| Formula | Space group | Case | Functional | Calculated VBM–CBM gap [eV] |
|---|---|---|---|---|
| CdSnPb2Te4 | C2/m, no. 12 | at the lattice parameters of Pb2SnZnTe4 | r²SCAN | 0.0 |
| C6H8Cl2N2Ni | P2/c, no. 13 | - | r2SCAN+rVV10 | 1.1 |